{"compound": "AgMo6Se8", "space_group": "R-3", "experimental value": "band gap = 0 eV (Chevrel phase, a metal, no gap)", "method": "r²SCAN", "theoretical band-gap energy [eV]": 0.0}